First-principles data

formula  system  theory  result
hydroxylated α-cristobalite SiO2(101) with 4.9 single silanols per nm²  reaction O-Si(nPr)Cl2* + H2O + H2O → O-Si(nPr)Cl(OH)* + HCl + H2O (co-reactant's ligand exchange; following O-H* + Si(nPr)Cl3 → O-Si(nPr)Cl2* + HCl; the grafted Si is bonded to one O of the surface), 1.63 nm² cell  r2SCAN+rVV10  Si–O distance for the bond formed in the reaction, in the product 1.60 Å
(111) surface of silicon with one H atop every top-layer Si atom  etch step (*Si)2Si(OH)2 + H2O(g) + NH3(g) → (*Si)Si(OH)3 + *SiH + NH3(g) (H2O breaking the Si-Si back bond, with NH3 as the proton's relay; once the site has reacted with 1 H2O), 1.15 nm² cell  r2SCAN+rVV10  product-state length of the new Si-O bond 1.64 Å; product-state length of the new Si-H bond 1.47 Å